DFT results

cubic In2Ge2O7, under biaxial strain of -1.5% in the (111) plane | PET-OMAD-S (machine-learned potential) | strain energy: 4.311 meV per atom | mean biaxial stress (tension positive): -4.462 GPa
chalcopyrite CuAlTe2, under uniaxial strain of -1.6% in the [100] direction | PET-OMat-S (machine-learned potential) | strain energy: 0.787 meV per atom | uniaxial stress (+ tensile, − compressive): -0.540 GPa
CaAgTeF [P4/nmm], under uniaxial strain of -1% in the [001] direction | DFT (r2SCAN) | strain energy: 0.414 meV per atom | uniaxial stress (+ tensile, − compressive): -0.527 GPa
Tl6WO12 [R-3], +2.25% shear strain between [11-20] and [0001] | PET-OMat-S (machine-learned potential) | strain energy: 0.920 meV per atom | τ: 0.912 GPa
CoPtNi2Si4 [Pm], under uniaxial strain of -1% in the [100] direction | GFN1-xTB (tight binding) (remark: doubtful: it relaxed to a cell whose proportions differ from the given one's by over 8%) | strain energy: 0.518 meV per atom | uniaxial stress (+ tensile, − compressive): -1.203 GPa
L12 TiAl3 [Pm-3m], under uniaxial strain of -3% in the [110] direction | PET-MAD-S 1.6 (machine-learned potential) | strain energy: 7.812 meV per atom | uniaxial stress (+ tensile, − compressive): -5.768 GPa
SrCuO6I [P-31c], under biaxial strain of -1% in the (0001) plane | PET-OMat-S (machine-learned potential) | strain energy: 1.814 meV per atom | mean biaxial stress (tension positive): -2.091 GPa
Ag2WBr6 [R-3], under biaxial strain of +0.75% in the (0001) plane | rev-vdW-DF2 | strain energy: 0.391 meV per atom | mean biaxial stress (tension positive): 0.388 GPa
Cu3AsS3Se [Cm], under biaxial strain of -2.25% in the (010) plane | MACE-MPA-0 (machine-learned potential) | strain energy: 6.247 meV per atom | mean biaxial stress (tension positive): -2.297 GPa
Cs3NbO4 [Imm2], +1.5% biaxial strain in the (001) plane, other dimensions held | vdW-DF | strain energy: 2.039 meV per atom | mean biaxial stress (tension positive): 0.694 GPa
M-Nb2O5 [I4/mmm], -1% uniaxial strain along [110] | r²SCAN+SOC | strain energy: 1.299 meV per atom | uniaxial stress (+ tensile, − compressive): -2.985 GPa
Ba4Hf3O10 [I4/mmm], -3% uniaxial strain along [001], other dimensions held | DFT (r2SCAN) | strain energy: 13.04 meV per atom | uniaxial stress (+ tensile, − compressive): -9.168 GPa